Calculated properties

formula, space group, system, theory, remark, total magnetization of the cell [Bohr magnetons], maximum local spin moment [Bohr magnetons]
BSiPN4, R3, "neutral B vacancy, 56-atom cell", WC, "doubtful: the moment doesn't fit the electron count, so bands are partly filled on this k-mesh", 2.859, 0.233
Fr2AsOF5, I4mm, "neutral As vacancy, 36-atom cell", r2SCAN meta-GGA, -, 1, 0.241